DFT results

the Ta5W2Mo2B2(131) surface (Cmmm, No. 65) was studied in r2SCAN, where its surface energy σ equals 3.31 J m-2.
The (010) surface of SrCu2SnGeTe4 (Cm) was studied in r2SCAN+rVV10, where its surface energy σ equals 0.52 J m-2.
Within r2SCAN+rVV10, the (110) surface of Ag3Mg2AuGe2Te8 (P-4) (remark: may be polar) is found to have a surface energy σ of 0.43 J m-2.
Within r2SCAN, the Sc3ZrTc8(11-22) surface (P3m1, No. 156) is found to have a surface energy σ of 2.53 J m-2.
the Sc3GaB(210) surface (Pm-3m, No. 221) was studied in PBEsol, where its surface energy σ equals 1.46 J m-2.
the tetragonal YC2(110) surface (I4/mmm, No. 139) was studied in r2SCAN+rVV10, where its surface energy σ equals 0.96 J m-2.
the NaLaRh2O6(001) surface (Pmn21, No. 31) was studied in r2SCAN, where its surface energy σ equals 1.33 J m-2.
The (10-11) surface of Cu7Ge2 (P-62m) was studied in r2SCAN, where its surface energy σ equals 0.95 J m-2.
the Tl2Ag2TeS(201) surface (P21/m, No. 11) was studied in r2SCAN, where its surface energy σ equals 0.25 J m-2.
the AlRe3O12(211) surface (C2/c, No. 15) was studied in r2SCAN (remark: perhaps lowered by a distortion), where its surface energy σ equals 0.33 J m-2.
Within r2SCAN, the HfTiO4(101) surface (Pca21, No. 29) is found to have a surface energy σ of 1.30 J m-2.
Within r2SCAN, the (010) surface of WBO4 (Amm2) is found to have a surface energy σ of 0.50 J m-2.